dissociation of adsorbed NH3 into NH2* and H* on Al-terminated RuAl(100) by r2SCAN+rVV10//rev-vdW-DF2 (remark: not checked against measurements) => reaction energy (each species adsorbed separately) -0.15 eV
bare Mo(110), B atom (bonded to 3 Cl, and to 3 Mo of the surface) of intact adsorbed BCl3, coverage 0.89 per nm² by PBEsol ΔSCF on r2SCAN+rVV10 geometries (remark: its lab check passed, but had no case like this; at best metastable, as a reacted form is lower) => core-level B 1s binding energy (from the Fermi level, calibrated to one measured line) 191.92 eV